First-principles data

- RuAl(110) (clean surface), surface Ru atom (bonded to 6 Al and 4 Ru, and to N and Ta of the adsorbate; 0.3 Å above the adsorbate-free surface's top heavy atom; one of 2 alike) beside reacted Ta(NMe2)5 (split into C8H24N4Ta (on Al and Ru), C2H5N (on Al and Ru) and H (on Ru)), 1.00 nm⁻² coverage: r2SCAN ΔSCF on r2SCAN+rVV10 geometries (remark: its lab check passed, but had no case like this; other products may be lower) ΔEB(Ru 3d5/2) relative to the substrate line 0.50 eV, initial-state part of BE(Ru 3d5/2) − BE(substrate Ru 3d5/2) 0.48 eV, Ru 3d5/2 final-state shift vs. the substrate line 0.02 eV